crystal  case  method  minimum Cl-Cu distance between adsorbate Cl and surface Cu [angstrom]  largest change in d(Hf–Cl) from the free to the adsorbed molecule [angstrom]  largest change in d(Hf–C) from the free to the adsorbed molecule [angstrom]
HfCp2Cl2 adsorbed on bare Cu(111)  molecularly adsorbed at 1.14 per nm²  r²SCAN+rVV10  2.49  0.070  -0.019